Simulation summary

## gaseous GeCl3(O2CH)⁺, doublet, cation of: trichloro(formato)germane
ωB97X-D3(BJ) results
smallest Cl-Ge-O angle: 50 degrees
largest Cl-Ge-O angle: 121 degrees
O-Ge-O angle: 46 degrees